DFT results

Crystal	Space group	System	Method	Remark	Result
N-terminated rock-salt TaN(111) / MnP-type NiSi(010) junction	-	layers listed bottom to top, 10:3 commensurate supercell, up to 1.7% strain, close-packed directions misaligned by 7° between successive crystals	PBEsol + SOC + Landauer transport	the same calculation in r2SCAN missed its lab check on sharp joins of pure metals; an idealized interface; may not be converged	Sharvin-corrected specific resistance 3.01 fΩ m²; average reflected fraction of electrons incident from the lower TaN crystal 84.9 %; average electron reflection probability on incidence from the upper NiSi 57.3 %; Landauer–Büttiker conductance per unit area 0.2364 ×10¹⁵ S/m²
reaction Ir(MeCp)(cod)(g) + 28 HCOOH(g) → Ir(s) + 42 CO(g) + 47/2 H2(g) + 14 H2O(g)	-	cod: 1,5-cyclooctadiene	ωB97M-V with measured sublimation enthalpies	this method missed its lab check	ΔHr at 298 K 27.10 eV
gaseous TiOF	-	name: fluorooxotitanium	CCSD(T)//ωB97X-D3(BJ)	not checked against measurements	IE_v 8.19 eV; adiabatic ionization energy 7.65 eV; vertical EA 1.32 eV
a-InZnO (In:Zn = 1:2)	-	O atom (bonded to 2 In and 1 Zn at 1.95 to 2.13 Å), quenched sample no. 1, free of defects	r²SCAN with semicore states	such values missed their lab check; a learned potential made the glass	C_Q(¹⁷O) 3.90 MHz
a-InZnO (In:Zn = 1:1)	-	O atom (bonded to 3 In and 1 Zn; 3.13 Å from the defect) at an O vacancy holding two H (charge 0; as two H on metals; the missing O was bonded to 4 In; nearest metals In at 2.1 Å, In at 2.2 Å, In at 2.2 Å, In at 2.3 Å and Zn at 3.5 Å)	LAK on r²SCAN geometries	such values missed their lab check; a learned potential made the glass	C_Q(¹⁷O) -3.57 MHz
the gas-phase dissociative electron attachment e⁻ + InMe3(NH3) → InMe3⁻ + NH3	-	-	ωB97M-V//ωB97X-D3(BJ)	not checked against measurements	thermodynamic threshold energy at 0 K 0.42 eV
the transition state of the gas-phase protolysis Pt(CH3)2(cod) + HCl → Pt(CH3)(cod)Cl + CH4	-	singlet path; cod: 1,5-cyclooctadiene	ωB97X-D3(BJ)	-	r(H–C) for the bond being formed 1.37 Å; Mayer bond order of the forming H-C bond 0.43
methylated a-SiO₂ (SiOCH model) with 2.8 Si-CH₃ and 1.4 OH per nm²	-	reaction RuCpEt(CO)2 → Ru(C5H5)Et(CO)* + CO (RuCpEt(CO)2 = dicarbonyl(cyclopentadienyl)(ethyl)ruthenium) at a full inhibitor layer of (dimethylamino)trimethylsilane (bound by SiMe3(NMe2) + H* → SiC3H9* + C2H7N; 0.7 per nm²), A = 1.45 nm² per cell	r²SCAN+rVV10	not checked against measurements; one patch of a glass that a learned potential made; the slab may have a lower form	energy of the adsorbed products relative to the separated reactants 1.51 eV
C interstitial near the SiO₂/4H-SiC(1-100) interface	-	0.9 Å into the 4H-SiC from interface 1, bonded to 3 C at charge +2, bonded to 3 C + 1 Si at charge -4	HSE	one site in one model; shallow levels aren't counted; includes a wider rearrangement of the stack; the defect moves or rebonds away from this site	equilibrium defect charge at EF − EV = 0, referenced to the 4H-SiC valence band 2 e; q at EF = E_CBM (4H-SiC) -3 e
conversion of adsorbed CH₃N(CH₂)CH₂ and adsorbed oxygen into adsorbed CH₃N(CH)CH₂ and adsorbed OH on Mo(110)	-	-	optB88-vdW//rev-vdW-DF2	not checked against measurements	surface reaction energy ΔE, each adsorbate in its own cell 0.75 eV
4H-SiC	P63mc	interstitial Ar	HSE	the carriers may be the host's own; a lower state may be missing; a charge may not be stable; this method missed its lab check on levels	emission linewidth at 300 K for hole capture by the 0 charge state 0.57 eV
solution-phase exchange [TeO(OH)₅]⁻ + H₄SiO₄ ⇄ [TeO(H₃SiO₄)(OH)₄]⁻ + H₂O (solvent: water)	-	ligand, in any protonation state: silicate	ωB97M-V/SMD//B3LYP-D4 with no outer waters	not checked against measurements, and ωB97M-V/SMD's mean absolute error on binding constants is 8.1 log units	decadic logarithm of Keq at 25 °C 2.7; standard-state reaction Gibbs free energy (25 °C) -15.3 kJ/mol
gas-phase dissociative ionization e⁻ + ZrCpBr3 → ZrBr3⁺ + Cp + 2 e⁻	-	-	ωB97M-V//ωB97X-D3(BJ)	not checked against measurements	thermodynamic threshold energy at 0 K 12.00 eV
amorphous In-Ga-Zn-O (In:Ga:Zn = 3:1:1)	-	Ga atom (bonded to 4 O; 2.93 Å from the defect) at interstitial H (charge -1; as H on metal; nearest metals In at 1.8 Å, In at 2.2 Å, Ga at 2.9 Å, In at 3.0 Å and Zn at 3.7 Å)	r²SCAN	such values missed their lab check; a learned potential made the glass; usually not the lowest form at this charge; includes a lasting rearrangement of the glass	⁷¹Ga quadrupolar coupling constant C_Q -24.2 MHz; quadrupolar asymmetry parameter ηQ 0.74
interstitial H near the interface of ZrO2/SiO2 on Si(001)	-	1.0 Å into the Si from interface 1, the upper (001) face of Si against SiO2, bonded to 2 Si at charge +1, bonded to 1 Zr at charge -1, Fermi level at the VBM of Si, against H2 molecules	HSE	one site in one model; its depth differs with its charge; not checked against measurements	formation energy (q = -1) 0.77 eV
AlEt3 adsorbed on bare TiN(111), ending in Ti	-	molecular adsorbate, areal density 1.08 nm⁻²	vdW-DF2	the program warned about an electronic state; may include a change of the slab's magnetic state; at best metastable, as a reacted form is lower in r2SCAN+rVV10	shortest Al-Ti bond length between adsorbate and surface 2.74 Å